DFT results

We ran r2SCAN meta-GGA on RbZn4As3 in P4/mmm, no. 123 (300 K) and found that its median heat-carrier speed in the most thermally conductive direction is 1.5 km s⁻¹ and its κ-weighted median phonon lifetime for transport along the most conductive direction is 5.3 ps.

We ran r²SCAN+U on VO2 in I4/m (at 600 K) and found that its median heat-carrier speed in the most thermally conductive direction is 3.7 km s⁻¹ and its κ-weighted median phonon lifetime for transport along the most conductive direction is 3.0 ps.

When Ca2ZnHfS5 in Cmc21, no. 36 (300 K) is calculated with r2SCAN meta-GGA, the median heat-carrier speed in the most thermally conductive direction is 1.8 km s⁻¹ and the κ-weighted median phonon lifetime for transport along the most conductive direction is 4.0 ps.

We ran r²SCAN+U+rVV10 on VF4 in P21/c, no. 14 (300 K) and found that its median group speed of heat-carrying modes in the direction of poorest heat conduction is 1.7 km s⁻¹ and its median relaxation time τ of the heat carriers in the most thermally resistive direction is 2.6 ps.